DFT results

At the r2SCAN meta-GGA level, PZT 75/25 (Pb4Zr3TiO12) (No. 6) (remark: without LO-TO splitting) shows a highest-frequency Γ mode without LO–TO splitting of 774 cm-1.